Simulation summary

Calculations on the band of the umbrella of CH3 bonded to N (mixed with the antisymmetric deformation of CH3 bonded to N; 4 modes per cell) at the reacting site before the step O-H* + O-Hf(NEtMe)3* → (O)2Hf(NEtMe)2* + HNEtMe (earlier: Hf(NEtMe)4 binds at O-H and loses NEtMe as HNEtMe) on amorphous SiO2 with 4.1 OH per nm² (1.5 nm² cell) with rev-vdW-DF2 (remark: not checked against measurements; one small patch, and a learned potential made the glass) yield an IIR per cell (E ⊥ surface) of 8.4 km/mol.